DFT results

When the gas-phase reaction Mo(acac)3 → Mo(acac)2 + acac (acac: acetylacetonate) is calculated with a collision-limit estimate on ωB97M-V//PBE0-D3(BJ) with Lindemann falloff (remark: not checked against measurements), the log10 of an upper bound on the rate constant in s⁻¹ (300 °C, in 100 Pa of N2) is -14.8. We ran a collision-limit estimate on PBE0-D3(BJ) with Lindemann falloff on the gas-phase reaction Mo((CH3)3CN)2(N(CH3)2)2 → Mo((CH3)3CN)(N(CH3)2)2 + (CH3)3CN (remark: not checked against measurements; a ground state's spin is unsure; a species has a lower, rearranged form; the products need a change of spin) and found that its log10 of an upper bound on the rate constant in s⁻¹ (300 °C, in 100 Pa of N2) is -22.9.